YCuOTe (space group P4/nmm), (101) surface, ending in Y over CuO, from the bulk band edges by HSE06 -> electron affinity 1.46 eV
NaBaPdH3 (space group P63/mmc), (10-11) surface, ending in half a plane of Na over BaH, from the bulk band edges by HSE06 -> electron affinity 0.59 eV
La3WO7(12-1) slab (space group #11), a half layer of O termination above O and O, from the bulk band edges by r2SCAN+U -> electron affinity 2.31 eV
Cu6Zn3Sn3Se4S8(20-1) slab (space group #8), Cu2SeS (out of Cu6Se4S2) termination above Zn3Sn3S6, from the bulk band edges by HSE06 -> electron affinity 4.75 eV
olivine-type MgAl2S4(010) slab, a half layer of AlS2 termination above MgAlS2, from the bulk band edges by r²SCAN -> electron affinity 3.79 eV
Ba(ClO4)2·3H2O(0001) slab (space group #176), O termination above 3 O, from the bulk band edges by r²SCAN -> electron affinity 1.73 eV
Cu2Mg(PO4)2(100) slab (space group #1), a half layer of Cu termination above O, O and Mg, from the bulk band edges by r²SCAN -> electron affinity 5.43 eV
SrAl2SiS6 (space group C2/c), (131) surface, ending in S over Sr, from the bulk band edges by HSE06 -> electron affinity 3.56 eV
SrTi(PO4)2(001) slab (space group #12), a half layer of Sr termination above O, from the bulk band edges by r²SCAN -> electron affinity 1.69 eV
SrCu2O4(101) slab (space group #88), a half layer of Cu termination above Sr, from the bulk band edges by HSE06 -> electron affinity 3.22 eV
BaTeF6 (space group Fdd2), (010) surface, ending in F over F, from the bulk band edges by HSE06 -> electron affinity 2.49 eV
CuSe2O5(100) slab (space group #15), Se termination above 2 O, from the bulk band edges by HSE06 -> electron affinity 3.23 eV
Si2TeSe3 (space group Cm), (20-1) surface, ending in Se over Te, from the bulk band edges by HSE06 -> electron affinity 3.83 eV
AgCd2AlSe4(110) slab (space group #121), AgAlSe2 termination above Se, from the bulk band edges by r2SCAN+rVV10 -> electron affinity 4.64 eV
Ag2PO3F (space group C2/c), (100) surface, ending in O (out of OF) over P, O, F (out of OF) and Ag, from the bulk band edges by HSE06 -> electron affinity 5.60 eV
C12H6KN4O2S(001) slab (space group #11), H termination above H and C, from the bulk band edges by r2SCAN+rVV10 -> electron affinity 3.48 eV
Cu2ZrF8 (space group I222), (001) surface, ending in Cu over 2 F, from the bulk band edges by HSE06 -> electron affinity 4.33 eV
Ba2VO4(100) slab (space group #139), Ba2VO4 termination above Ba2VO4, from the bulk band edges by r2SCAN+U -> electron affinity 1.88 eV
KAsF6(11-20) slab (space group #148), F termination above F and F, from the bulk band edges by r²SCAN -> electron affinity 3.65 eV
Ag6BiF12(001) slab (space group #2), Ag termination above F and AgF, from the bulk band edges by r²SCAN -> electron affinity 6.34 eV
Hg2SnS2Br2 (space group P21/c), (100) surface, ending in Br over Hg, from the bulk band edges by HSE06 -> electron affinity 3.73 eV
ZnMnO3 (space group R-3), (10-17) surface, ending in O over ZnO and Mn, from the bulk band edges by r2SCAN+U -> electron affinity 5.10 eV
columbite CaNb2O6(100) slab, O termination above Nb, from the bulk band edges by HSE06 -> electron affinity 3.66 eV
α-Mg2V2O7 (space group P21/c), (001) surface, ending in O (out of MgVO) over half a plane of O, MgV (out of MgVO) and O, from the bulk band edges by r²SCAN -> electron affinity 4.98 eV
ordered AgGa0.5Al0.5S2(101) slab (space group #82), S termination above Ga, from the bulk band edges by r²SCAN -> electron affinity 4.27 eV
ordered In0.5Al0.5P(101) slab (space group #122), a half layer of P termination above In, from the bulk band edges by r²SCAN -> electron affinity 3.36 eV
In2W3O12 (space group Pbcn), (100) surface, ending in O over O and WO, from the bulk band edges by r²SCAN -> electron affinity 3.74 eV
MnGa2Se4(001) slab (space group #111), a half layer of Mn termination above 2 Se, from the bulk band edges by r2SCAN+rVV10 -> electron affinity 4.95 eV
Ba2P7Cl(001) slab (space group #11), P termination above P and Ba, from the bulk band edges by r2SCAN+rVV10 -> electron affinity 3.04 eV
AgGaGeO4(110) slab (space group #82), O termination above Ge, from the bulk band edges by r²SCAN -> electron affinity 5.78 eV
MgRh2SnO6(0001) slab (space group #146), Rh termination above 3 O and Mg, from the bulk band edges by HSE06 -> electron affinity 3.99 eV
Ca2RuO4(100) slab (space group #61), O termination above O and Ca2Ru, from the bulk band edges by HSE06 -> electron affinity 2.99 eV